{"compound": "β-Si3N4(0001) functionalized with NH2 at 6.0/nm² and NH at 6.0/nm²", "system": "band of the antisymmetric N-H stretch of weakly hydrogen-bonded NH2 bonded to Hf and Si (the higher in wavenumber of 2 such; one mode per cell) at the reacting site after the step N-HfCl2(NH2)* + NH3 → N-HfCl(NH2)2* + HCl (earlier: HfCl4 binds at N-H and loses Cl as HCl, then NH3 replaces the grafted group's Cl with NH2, releasing HCl), simulation cell of 1.5 nm²", "method": "r2SCAN+rVV10", "remark": "such values missed their lab check in r2SCAN+rVV10; the product may have lower forms; rough for a hydrogen-bonded group", "anharmonic wavenumber (Morse estimate) [cm-1]": 3438}
{"compound": "Ni5Al3", "space_group": "Cmmm", "system": "Al lattice sites left vacant at random, 17% Al-site defects, equivalent to 6.2 in every 100 lattice sites, spins initialized ferromagnetically", "method": "r2SCAN on PBEsol geometries", "remark": "this functional tends to overestimate metals' moments", "mean size of an atom's magnetic moment [μB]": 0.01, "largest size of an atom's magnetic moment [μB]": 0.65}
{"compound": "melt-quenched amorphous InGaZnO4 (quench rate 3 K/ps)", "system": "O atom (neighbours Ga at 1.80 Å (which has 4 O), Zn at 1.96 Å (4 O), Zn at 1.99 Å (5 O); 3.98 Å from the defect) at an O vacancy holding one H (charge -1; as H on metal; the missing O was bonded to 2 In and 2 Zn; nearest metals In at 1.7 Å, Zn at 1.9 Å, In at 2.1 Å, Zn at 2.4 Å and Ga at 3.4 Å)", "method": "r²SCAN", "remark": "not checked against measurements; a learned potential made the glass; it may ionize in a larger cell; metals trap two of the electrons, and in HSE06 such forms are almost never as stable as charge +1; without the cell's charged background, about 0.2 eV higher per unit of positive charge; with the core hole its sign may differ", "initial-state O 1s binding-energy shift (relative to its element's mean in the defect-free film) [eV]": -0.78, "initial-state O 1s binding-energy shift (relative to the same atom without the defect) [eV]": -0.94}
{"compound": "interstitial H near the interface of amorphous HfO2 on amorphous In2O3", "system": "0.6 Å into the amorphous In2O3 from interface 1, bonded to 1 O at charge +1, bonded to 2 Hf + 1 In at charge -1", "method": "HISS", "remark": "one site in one model; a metastable level in HSE06; the same calculation in HSE06 missed its lab check", "transition level above valence band of amorphous In2O3 (0/-1) [eV]": 1.31}
{"compound": "GaAlAs2 (P-4m2) doped with carbon to 3.4×10²⁰ cm⁻³ (1.56% of the arsenic sites)", "system": "neutral dopants arranged periodically in an ordered alloy, fixed undoped r2SCAN cell, without spin-orbit interaction", "method": "TASK on r2SCAN geometries", "remark": "not checked against measurements", "shift of the valence band edge on doping (aligned at the host's cores) [eV]": 0.032, "spectral weight kept by the valence band edge [%]": 99, "share of the valence band edge on C [%]": 1.0, "shift of the conduction band edge on doping (aligned at the host's cores) [eV]": 0.009, "spectral weight kept by the conduction band edge [%]": 98, "share of the conduction band edge on C [%]": 1.1}
{"compound": "4H-SiC", "space_group": "P63mc", "system": "P on C's site next to Ti on Si's site, in its lowest form at each charge", "method": "r²SCAN", "remark": "not checked against measurements", "lowest principal value of the elastic dipole (positive if it expands the crystal) (charge 0) [eV]": 13.2, "middle principal value of the elastic dipole (positive if it expands the crystal) (charge 0) [eV]": 28.2, "highest principal value of the elastic dipole (positive if it expands the crystal) (charge 0) [eV]": 30.1}
{"compound": "organosilicate glass (SiCOH) with one methyl group to three Si (modelled as Si30C10O55H30)", "system": "reaction Si-CH3 + CH3OH → Si-OCH3 + CH4 of one molecule with one Si-CH3 bond, at one 1.83 Å bond picked as typical, with the attacked Si bonded to O at 1.61, O at 1.62, O at 1.64 and C at 1.83 Å, and the leaving C to 3 H and 1 Si at angles of 110°, 111° and 112° to the bond, in the product", "method": "r2SCAN+rVV10", "remark": "the glass is a bond-switching model", "distance from the attacked Si to the molecule's O [Å]": 1.61}
{"compound": "amorphous In-Ga-Zn oxide (In:Ga:Zn = 2:1:2)", "system": "O atom (neighbours Zn at 1.96 Å (which has 4 O), Ga at 2.04 Å (5 O), In at 2.11 Å (6 O), Zn at 2.24 Å (5 O); 3.94 Å from the defect) at an O vacancy holding two H (charge 0; as two H on metals; the missing O was bonded to 2 In and 1 Zn; nearest metals Zn at 2.0 Å, In at 2.1 Å, Zn at 2.9 Å, In at 3.1 Å and Zn at 3.4 Å)", "method": "LAK on r2SCAN geometries", "remark": "such values missed their lab check; a learned potential made the glass; includes a lasting rearrangement of the glass", "quadrupole coupling C_Q of ¹⁷O [MHz]": 2.85, "field-gradient asymmetry η": 0.66}
{"compound": "fluorinated (001)-oriented m-HfO2 slab with 7.6 bridge-bonded F atoms per nm²", "system": "C atom (bonded to 2 H, C and Zn, and to Hf of the surface) of intact adsorbed ZnEt2, at a coverage of 0.95/nm²", "method": "HSE06 ΔSCF on r2SCAN+rVV10 geometries", "remark": "its lab check passed, but had no case like this; one of several forms of this termination; the surface is metastable, as it has a lower form", "core-level C 1s binding energy (from the vacuum level of the adsorbate-free surface, calibrated to one measured line) [eV]": 289.35}
{"compound": "RuSi", "space_group": "Pm-3m", "system": "dissolved Pd, rich limits set by the pure elements or spontaneous vacancies, ignoring other compounds", "method": "PBEsol on r2SCAN geometries", "remark": "not checked against measurements", "equilibrium activation energy of diffusion as an interstitial, from its most stable site (Ru-rich) [eV]": 6.99, "equilibrium activation energy of diffusion as an interstitial, from its most stable site (Si-rich) [eV]": 7.91}
{"compound": "A-La2O3", "system": "pair made of a zirconium substitutional on lanthanum and an aluminum substitutional on lanthanum, q = +1", "method": "r²SCAN", "Bader charge of O (one atom 0.9 Å from the defect's centre) [e]": -1.49, "Bader charge of O (one atom 2.1 Å from the defect's centre) [e]": -1.52, "Bader charge of O (mean over 2 atoms 2.6 Å from the defect's centre) [e]": -1.38, "Bader charge of O (mean over 2 atoms 2.9 Å from the defect's centre) [e]": -1.52, "Bader charge of O (mean over 2 atoms 3.0 Å from the defect's centre) [e]": -1.42, "Bader charge of La (mean over 2 atoms 3.1 Å from the defect's centre) [e]": 2.09}
{"compound": "reaction AlH(CH3)2* → AlH(CH3)* + CH3* on the Al/Sc termination of Al3Sc(111) precovered by acac at 2.5 per nm²", "system": "2.03 nm² cell, acac: acetylacetonate", "method": "harmonic transition-state theory on optB88-vdW//rev-vdW-DF2", "remark": "the same calculation in rev-vdW-DF2 missed its lab check on clean surfaces' barriers", "log10 of the forward rate constant in s⁻¹ (200 °C)": 8.3, "log10 of the forward rate constant in s⁻¹ (300 °C)": 9.0, "log10 of the forward rate constant in s⁻¹ (400 °C)": 9.5, "log10 of the backward rate constant in s⁻¹ (300 °C, per site at unit coverages)": 4.9, "log10 of the reaction probability per collision from the gas (300 °C, if the layer doesn't block it)": 0.0}